Computed values

Formula	Case	Functional	Remark	Transition level above valence band of amorphous InGaZnO4 (+4/+3) [eV]
defect complex V_O + 2 H near the heterointerface of an amorphous SiO2 film on amorphous InGaZnO4	within non-crystalline InGaZnO4, 2.2 Å from interface no. 2	HISS	one site in one model; one charge is only metastable; the glass itself may hold the carrier; the passivant doesn't stay bonded at the defect; a nearby site is lower; a lower state of another sort isn't counted; includes a wider rearrangement of the stack; an unsure charge correction; the same calculation in HSE06 missed its lab check	4.28